Computed values

Compound	Space group	Case	Theory	Result	measured
Sn2ZrCu2Ca	#160	-	GGA-PBE	density 6.293 g/cm³; mean distance to the nearest neighbour 2.700 Å; lattice constant a 4.479 Å; lattice constant c 22.59 Å; mean distance from the Cu site to its 8 nearest neighbours 2.771 Å	-
ZnMgO2	#156	P3m1 order with 17% unlike pairs	GGA-PBEsol	density 4.258 g/cm³; mean distance to the nearest neighbour 1.973 Å; lattice constant a 3.263 Å; lattice constant c 15.44 Å	-
MgCdSnGeO6	R3	-	GGA-PBEsol	density 6.271 g/cm³; mean distance to the nearest neighbour 1.977 Å; lattice constant a 5.229 Å; lattice constant c 14.22 Å; mean distance from the Cd site to its 6 nearest neighbours 2.319 Å	-
TiNbO4	#14	-	GGA-PBEsol	density 5.119 g/cm³; mean distance to the nearest neighbour 1.985 Å; lattice constant a 5.576 Å; lattice constant b 4.720 Å; lattice constant c 5.595 Å; β of the conventional cell 115.5 °	-
MoZn3	Pm-3m	-	GGA-PBE	density 8.415 g/cm³; mean distance to the nearest neighbour 2.731 Å; lattice constant a 3.863 Å; mean distance from the Mo site to its 12 nearest neighbours 2.731 Å	-
WNb3Ti2N6	#156	-	GGA-PBEsol	density 8.900 g/cm³; mean distance to the nearest neighbour 2.134 Å; lattice constant a 3.006 Å; lattice constant c 15.32 Å; mean distance from the W site to its 6 nearest neighbours 2.160 Å	-
TiSeTe	#187	-	rev-vdW-DF2	density 5.776 g/cm³; mean distance to the nearest neighbour 2.685 Å; lattice constant a 3.581 Å; lattice constant c 13.17 Å; mean distance from the Ti site to its 6 nearest neighbours 2.685 Å	TiSeTe (CdI2 type, P-3m1): density 5.79 g/cm³ (X-ray diffraction)
Sn5Cd3S8	#42	-	rev-vdW-DF2	density 4.965 g/cm³; mean distance to the nearest neighbour 2.644 Å; lattice constant a 14.17 Å; lattice constant b 14.20 Å; lattice constant c 7.889 Å; mean distance from the S site to its 4 nearest neighbours 2.715 Å	-
BiHgAg2	#216	-	GGA-PBEsol	density 12.03 g/cm³; mean distance to the nearest neighbour 3.037 Å; lattice constant a 7.015 Å; mean distance from the Bi site to its 8 nearest neighbours 3.037 Å	-
CoCrF2Cl2	#65	-	GGA-PBE	density 3.878 g/cm³; mean distance to the nearest neighbour 2.133 Å; lattice constant a 6.640 Å; lattice constant b 8.031 Å; lattice constant c 3.530 Å; mean distance from the Cr site to its 2 nearest neighbours 1.964 Å	-
Mn2La2O3Se2	#139	spins alternating (101) planes	GGA-PBE	density 6.074 g/cm³; mean distance to the nearest neighbour 2.366 Å	-
SnSi2	#156	-	LDA	density 4.018 g/cm³; mean distance to the nearest neighbour 2.445 Å; lattice constant a 4.080 Å; lattice constant c 20.06 Å; mean distance from the Sn site to its 4 nearest neighbours 2.544 Å	-